r2SCAN+SOC predicts that tetragonal TaAu (space group P4/nmm) (remark: doubtful: it includes the strain energy of another functional's geometry) has an E_form of -0.13 eV/atom.